When rhombohedral calcium nitride (Ca3N2) [R-3c] is calculated with HSE06, the theoretical least direct gap is 1.83 eV. In experiments on Ca3N2 (α, anti-bixbyite, Ia-3), the band gap is 1.55 eV.